Simulation summary

According to PBEsol+SOC, YZn2Al2 [Fmmm] has a calculated bandgap energy of 0.00 eV.
At the HSE06 level, the (11-20) surface of Li6NCl3 [P-3m1] (5.4 Å film) shows a calculated lowest direct bandgap of 2.585 eV.
At the rMS-RPBEl level, the PbSnSSe (10-10) surface [R-3m] (6.0 Å film) (remark: doubtful: it includes the strain energy of another functional's geometry) shows an E_surf of 0.20 J/m2.
At the PBEsol+D3 level, a Sb substitutional on Se (site 2 of 5) in Ga4Al4Te3Se5 [P3m1] (1 in 20) (remark: doubtful: it includes the strain energy of another functional's geometry) shows a substitutional energy of 2.11 eV.
At the r2SCAN level, the LaCoGe3 (100) surface [I4mm] (8.6 Å film) shows an E_surf of 1.06 J/m2.
At the OFR2 level, germanium [C2/m] shows a DOS within ~0.4 eV of EF of 0.465 states/eV per atom.
At the HSE06 level, a neutral vacant Zn site in La8AuZn2 [P-1] (33-atom cell) shows a DOS within ~0.4 eV of EF of 0.946 states/eV per atom.
At the PBEsol level, the BaYNO (100) surface [Pca2_1] (10.7 Å film) shows an E_surf of 0.84 J/m2.
According to HSE06, the Mg2SeTe (10-10) surface [R-3m] (10.4 Å film) has a valence band maximum below the vacuum level of 4.71 eV.
At the r2SCAN level, the (10-10) surface of Hf3Ti3Ge2Si [P-62m] (18.1 Å film) shows a DOS within ~0.2 eV of EF of 0.693 states/eV per atom.
According to MACE-MPA-0 (machine-learned potential), the (11-20) surface of NiAgAl3 [R3m] (5.7 Å film) has an E_surf of 1.05 J/m2.
At the SevenNet-0 (machine-learned potential) level, GdNi2Pd2In [Imm2] shows a cell volume per atom of 16.6 Å³/atom.
At the PBEsol level, the (100) surface of In4GaAs4Sb [I-4m2] (4.3 Å film) shows an electron affinity of 4.09 eV.
At the HLE17 level, SbSeO [C2] shows a hole effective mass (harmonic mean over directions) of 0.886 m₀.
At the r2SCAN level, a neutral La antisite on the Rh site in La4Rh3 [I-43d] (28-atom cell) shows an average nearest-neighbor outward relaxation at the defect site of 0.268 Å and a largest displacement of a host atom of 1.516 Å.
At the optB88-vdW level, an atomically thin sheet of TaMoReSe6 [Cm] (1 layer) shows a cleaving energy of 0.41 J/m2.
According to PBEsol, a neutral vacant O site (site 2 of 3) in MgNi2O4 [C2/m] (28-atom cell) has an average nearest-neighbor outward relaxation at the defect site of 0.043 Å and a largest displacement of a host atom of 0.261 Å.
According to PBEsol+DMFT, Ti2Te [I4/mmm] has a largest screened d-shell local moment in the paramagnetic phase of 0.160 μB, a largest instantaneous d-shell moment m_inst of 1.693 μB and a quasiparticle mass renormalization of 1.236.
According to TASK, the Sr2Pd (101) surface [I4/mcm] (5.1 Å film) has a DOS within ~0.2 eV of EF of 0.458 states/eV per atom.
According to r2SCAN+SOC, a Cd substitutional on Al in ScPtGaAl [Cmc2_1] (1 in 8) has a DOS within ~0.4 eV of EF of 0.396 states/eV per atom.
According to LDA, the Sc3GeS2 (11-20) surface [P-3m1] (3.7 Å film) has a work function of 3.79 eV.
At the PBEsol level, a (100) film of Co3Pt4Ni2 (about 8 Å thick (on the ordered crystal's own axes), with Cu for the outermost Pt) shows a work function of 4.61 eV.
At the r2SCAN level, a Zr substitutional on Co in L12-ordered CoPt3 (1 in 8) shows a DOS within ~0.4 eV of EF of 0.774 states/eV per atom, a spin polarization near the Fermi level of -12.55 % and a highest spin moment of any atom of 2.321 μB.
At the r2SCAN level, a Re substitutional on Mn (site 2 of 3) in TaMn5Al4 [P4/mmm] (1 in 20) shows a highest spin moment of any atom of 3.350 μB.
According to r2SCAN, a Ni substitutional on Mn (site 1 of 2) in RuMn3S6 [R-3] (1 in 9) (remark: not the ground state) has a DOS within ~0.4 eV of EF of 0.400 states/eV per atom, a spin polarization near the Fermi level of 80.44 %, a total magnetization of the cell of 30 μB and a highest spin moment of any atom of 3.848 μB.
According to HSE06, LiLuS2 [I4_1/amd] has a formation energy from the elements of -2.02 eV per atom.
According to r2SCAN+SOC, Ta7Ir [Pm-3] has a DOS within ~0.4 eV of EF of 0.814 states/eV per atom.
At the r2SCANh level, Sn substituting for Al in Na2Al2SSe3 [C2] (1 in 8) (remark: doubtful: a hybrid seldom loses a moment, so this one has probably kept a false state from its start) shows a calculated largest Eg near the Fermi energy of 1.893 eV, a calculated energy separation between the highest filled and lowest empty states of 0.000 eV, a total magnetization of the cell of 0.000 μB and a highest spin moment of any atom of 0.000 μB.
At the PBEsol+D3 level, K4Cd2PbSn [Amm2] shows a calculated bandgap energy of 0.00 eV.
At the r2SCAN+rVV10 level, an atomically thin sheet of Ge2SeTe [Pmc2_1] (3 layers) (remark: doubtful: the cells may differ in a second way, such as a distortion that only some of them made, so their differences needn't come from the stated change) shows an average interlayer distance d of 6.017 Å.
At the HSE06 level, the NaReF6 (110) surface [Fm-3m] (8.9 Å film) shows a valence band maximum below the vacuum level of 7.31 eV.
According to PBEsol, Au substituting for Rh in RhCo2Ni9 [P4/mmm] (1 in 4) has a DOS within ~0.4 eV of EF of 1.399 states/eV per atom, a spin polarization near the Fermi level of -61.31 %, a total magnetization of the cell of 39.11 μB and a highest spin moment of any atom of 1.804 μB.